DFT results

| Formula | Space group | Case | Theory | Remark | Result | expt. |
|---|---|---|---|---|---|---|
| Mg2ZnHgSe4 | Cm | +2% uniaxial strain along [100] | rSCAN | - | theoretical smallest direct gap 1.401 eV | - |
| MnCd$_2$Bi$_3$S$_6$ | #12 | - | HSE06 | not the ground state | volume 25 Å³ per atom | - |
| InAl$_5$As$_5$Sb | #8 | on the lattice of InAl5P5Sb | HSE06 | - | theoretical smallest direct gap 1.653 eV | - |
| ZrCo5NiGe6 | Cmm2 | - | r²SCAN | - | net moment 0.3 μB per atom | - |
| Rb$_2$Sn$_2$AsBi | #156 | on the lattice of Rb2Sn2SbBi | r²SCAN | - | shear modulus (Hill average) 11.54 GPa; Young's modulus (Hill average) 28.24 GPa; elastic constant C11 34.48 GPa; elastic constant C12 10.32 GPa; elastic constant C13 9.12 GPa | - |
| AlP5N5As | P-6m2 | - | rev-vdW-DF2 | - | density of states within about 0.4 eV of the Fermi level 0.401 states/eV per atom | - |
| AgCu$_3$Sn$_3$ | #107 | - | MS-PBEl | doubtful: it includes the strain energy of another functional's geometry | energy of formation 0.1 eV per atom | - |
| W$_3$Si$_5$C$_8$ | #156 | - | PET-OMat-S (machine-learned potential) | - | bulk modulus 217 GPa | - |
| delafossite AgScO$_2$ | - | - | r2SCAN+D3(BJ) | - | volume 14 Å³ per atom | - |
| Ga$_5$P$_2$AsSb$_2$ | #44 | - | PET-OMAD-S (machine-learned potential) | without LO-TO splitting | top optical phonon 333 cm⁻¹ | - |
| Y$_2$Ni$_6$AlTl$_3$ | #12 | +1% biaxial strain in the (100) plane | PET-OMat-S (machine-learned potential) | - | volume 17 Å³ per atom | - |
| ordered InTe$_{0.5}$Se$_{0.5}$ | #156 | - | rev-vdW-DF2 | - | theoretical band gap 0.0 eV | - |
| Mn$_2$CoPd$_3$ | #65 | - | GGA-PBEsol | - | density of states within about 0.2 eV of the Fermi level 0.886 states/eV per atom; spin polarisation near the Fermi level -40.45 %; largest spin moment on one atom 3.647 μB | - |
| B4 ZnO | - | -1.2% biaxial strain in the (10-10) plane | HSE06 | - | theoretical smallest direct gap 2.481 eV; hole mass (harmonic mean over directions) 0.759 m_e; energy relative to the unstrained cell 2.351 meV/atom; mean in-plane stress, positive in tension -2.366 GPa | unstrained ZnO (wurtzite, P63mc): band gap 3.2 eV, hole mass 0.59 m_e |
| ZrS | #129 | -2% uniaxial strain along [100] | HSE06 | - | theoretical band gap 0.0 eV | unstrained ZrS (NaCl type, Fm-3m): band gap 0 eV (a metal, no gap) |
| GeBi2Se4 | - | sheet | LDA | doubtful | work function 5.0 eV | - |